Calculations on HfAuMg2 in F-43m with LDA (remark: without LO-TO splitting) yield an ω_max(Γ) of 295 cm⁻¹.
With HSE06, we obtain for Sc2Ga in I4/mmm, #139 an elastic-constant Debye temperature TD of 398.3 K.
Calculations on AlAsSiSe in P3m1 with DD-RSH-CAM yield a calculated electronic band gap of 1.8 eV.
With LDA, we obtain for TiSnO4 in I4_1md, #109 a largest normal-mode wavenumber at the simulation cell's Brillouin-zone center of 780.9 cm⁻¹ and an enthalpy of mixing ΔH_mix from the P42/mnm end members TiO2 and SnO2 of 50.43 meV atom⁻¹.